A sheet of Ga$_{2}$TeSe (two layers, parallel, Se over Te) was studied in HSE06@PBE (remark: doubtful), where its E$_{vac}$ − E$_{VBM}$ equals 5.1 eV.

A sheet of Ga$_{2}$SeS (two layers, turned 180°, S over Ga) was studied in PBEsol+D3 (remark: doubtful), where its E$_{vac}$ − E$_{VBM}$ equals 5.4 eV.

Within HSE06, a sheet of CdBr2 (two layers, parallel, Br over Cd) is found to have an E$_{vac}$ − E$_{VBM}$ of 8.0 eV.

Within r2SCAN+D3(BJ), a sheet of InGaSeTe (remark: doubtful) is found to have an E$_{vac}$ − E$_{VBM}$ of 6.1 eV.

Within WC, a sheet of molybdenum disulfide (two layers, turned 180°, S over Mo) is found to have an E$_{vac}$ − E$_{VBM}$ of 5.5 eV.

A sheet of bismuth sulfide was studied in r2SCAN+D3(BJ), where its E$_{vac}$ − E$_{VBM}$ equals 6.7 eV.

Within PBE, a sheet of WSSe (remark: doubtful) is found to have an E$_{vac}$ − E$_{VBM}$ of 5.7 eV.

A sheet of GaInS$_{2}$ (two layers, parallel, S over In) was studied in PBE+D3(BJ) (remark: doubtful), where its E$_{vac}$ − E$_{VBM}$ equals 6.3 eV.

Within r2SCAN+D3(BJ), a sheet of BiSbS$_{3}$ (remark: doubtful) is found to have an E$_{vac}$ − E$_{VBM}$ of 6.3 eV.

A sheet of platinum dioxide was studied in vdW-DF-C09, where its E$_{vac}$ − E$_{VBM}$ equals 7.1 eV.

Within LDA, a sheet of HgPbTe$_{2}$ (two layers, parallel, Te over a hollow) (remark: doubtful) is found to have an E$_{vac}$ − E$_{VBM}$ of 5.4 eV.

A sheet of GeSb$_{2}$S$_{4}$ was studied in rev-vdW-DF2 (remark: doubtful), where its E$_{vac}$ − E$_{VBM}$ equals 5.3 eV.

Within rev-vdW-DF2, a sheet of tungsten ditelluride (two layers, turned 180°, Te over W) is found to have an E$_{vac}$ − E$_{VBM}$ of 4.9 eV.

Within revPBE, a sheet of tungsten disulfide is found to have an E$_{vac}$ − E$_{VBM}$ of 5.6 eV.

Within r2SCAN+rVV10, a sheet of ScSbTe$_{3}$ (two layers, turned 180°, Te over a deeper Te) (remark: doubtful) is found to have an E$_{vac}$ − E$_{VBM}$ of 3.5 eV.

Within PBE+D3(BJ), a sheet of WSeTe (two layers, turned 180°, Te over W) (remark: doubtful) is found to have an E$_{vac}$ − E$_{VBM}$ of 5.3 eV.